Rb(AsF$_3$)(BF$_4$) (space group R3) / r²SCAN / ρ 3.08 g/cm³ / energy above the convex hull of competing phases 43 meV per atom / cohesive energy 4.41 eV atom⁻¹